DFT results

According to LAK on r2SCAN geometries, an O atom (bonded to 1 In and 2 Ga; 3.24 Å from the defect) at an O vacancy (charge 0; the missing O was bonded to 2 In, 1 Ga and 1 Zn; nearest metals In at 1.7 Å, In at 1.9 Å, Zn at 2.6 Å, Ga at 3.2 Å and Ga at 3.3 Å) in amorphous In-Ga-Zn oxide (In:Ga:Zn = 5:1:3) (remark: such values missed their lab check; a learned potential made the glass) has a ¹⁷O quadrupole coupling constant (C_Q) of 4.68 MHz.